DFT results

Compound	Symmetry	System	Method	Remark	Result
orthorhombic TaVO$_{5}$	Pnma, #62	(101) face, outermost layer half a layer of O, subsurface Ta, from the bulk band edges	DFT (r2SCAN)	-	electron affinity χ 6.60 eV
GaP	-	vacant P site (Va$_{\mathrm{P}}$)	hybrid DFT (HSE06)	v_P(-3) can rearrange into a lower defect; v_P can rearrange into a lower defect; a lower state of v_P(-3) may be missing	ε(3-/1-) − E$_{v}$ 2.08 eV; E$_{c}$ − ε(3-/1-) 0.16 eV
tetragonal Ni$_{2}$MnGa	I4/mmm, #139	(101) face, outermost layer half a layer of Mn, subsurface Ni	DFT (r2SCAN)	-	site-projected magnetic moment of the outermost Mn atoms 4.01 Bohr magnetons; site-projected magnetic moment of the outermost Ni atoms 0.41 Bohr magnetons
3C-SiC	F-43m	O on C's site next to interstitial H	hybrid DFT (HSE06)	-	binding energy of the complex (positive = bound) for O$_{\mathrm{C}}^{2+}$ + H$_{\mathrm{i}}^{1+}$ ⇌ (O$_{\mathrm{C}}$-H$_{\mathrm{i}}$)$^{3+}$ -0.81 eV; binding energy of the complex (positive = bound) for O$_{\mathrm{C}}^{2+}$ + H$_{\mathrm{i}}^{1-}$ ⇌ (O$_{\mathrm{C}}$-H$_{\mathrm{i}}$)$^{1+}$ 1.81 eV
monoclinic MnSeO$_{3}$	P2$_{1}$/c, #14	(001) face, outermost layer MnO, subsurface O, from the bulk band edges	hybrid DFT (HSE06)	-	E$_{vac}$ − E$_{VBM}$ 6.53 eV
corundum-type Mg$_{4}$Ta$_{2}$O$_{9}$	-	antisite Ta on the Mg sublattice (Ta$_{\mathrm{Mg}}$), Wyckoff position 4d (1/3, 2/3, 0.31)	hybrid DFT (HSE06)	-	emission linewidth at room temperature for hole capture by the +2 charge state 0.75 eV
shandite Co$_{3}$In$_{2}$S$_{2}$	-	(10-11) face, outermost layer half a layer of CoIn, subsurface S	DFT (r2SCAN)	-	mean of the two principal surface stresses (tension positive) 0.6 N/m
monoclinic CuCdAlTe$_{3}$	Cm, #8	hole trapped by its own lattice distortion	r2SCAN+rVV10	no self-trapped carrier was found	self-trapping energy 0.00 eV